{"compound": "HfNiGe (hafnium nickel germanide)", "space_group": "P6_3mc", "system": "(11-20) face, thickness t = 8.1 Å", "method": "DFT (r2SCAN)", "mean density of states in a window of roughly ±0.2 eV centred on EF [states/eV per atom]": 0.598}